Computed values

Within DFT-PBEsol, InGaAl2BSb5 (space group Cm) is found to have an energy of mixing from InGaAl3Sb5 and InGaB3Sb5 in the Cm structure of 36.25 meV/atom.